DFT results

When CaFe4Sb12 skutterudite (spin-unpolarized) is calculated with DFT-PBEsol, the density of states N(E) averaged over approximately EF ± 0.4 eV is 0.938 states/eV per atom and the ΔE relative to the FM-initialized calculation is 23.92 meV per Fe atom.

We ran DFT-PBEsol on La4Zn4Al3In (Pm, No. 6) (-1.5% uniaxial deformation along [100]) and found that its density of states N(E) averaged over approximately EF ± 0.4 eV is 0.624 states/eV per atom, its E(ε) − E(0) is 1.286 meV per atom and its uniaxial stress (tension positive) is -1.220 GPa.

We ran optB88-vdW on Ta4Co3Ir3Al6 (Fmm2, No. 42) (Fmm2 ordering, 75% unlike pairs) and found that its net spin moment is 0.1 μB per atom.

We ran DFT (LDA) on WGa2OF5 (I4mm) (remark: doubtful: the average over energy may be far from the value at the Fermi level itself, and can even change the other way) and found that its density of states N(E) averaged over approximately EF ± 0.2 eV is 0.581 states/eV per atom.

We ran r2SCAN-L on FeNi6 (R-3m, No. 166) (remark: doubtful: it includes the strain energy of another functional's geometry) and found that its ΔEf is 0.0 eV atom⁻¹.

We ran hybrid DFT (HSE06) on MgSc2Fe (P4/mmm) (-1% biaxial strain in the (001) plane) (remark: doubtful) and found that its Fermi velocity averaged over the Fermi surface is 3.483 10⁵ m/s.

We ran DFT-PBEsol on CdSiO3 (P21/c) (-2% uniaxial strain along [010]) (remark: doubtful) and found that its direction-averaged hole mass mh (harmonic mean) is 5.854 m₀.

We ran DFT-PBEsol on Pt5Ni2Ge4 (P3m1, No. 156) and found that its volume per atom is 15 Å³ per atom.

We ran DFT (r2SCAN) on ZrRuCoGe (P4/nmm) and found that its mass per unit volume is 9.357 g/cm³ and its avg. NN distance rNN is 2.625 Å.

When SnGeO4 (I-4) is calculated with DFT (r2SCAN), the ΔEf is -1.6 eV atom⁻¹.

We ran HSEsol on Co2Ag2Rh3 (Cm, No. 8) (remark: doubtful: the cell isn't fully relaxed) and found that its calculated VBM–CBM gap is 0.0 eV.

We ran DFT (r2SCAN) on SnZrO3 (Amm2) (+1% biaxial strain in the (010) plane) and found that its calculated VBM–CBM gap is 2.4 eV.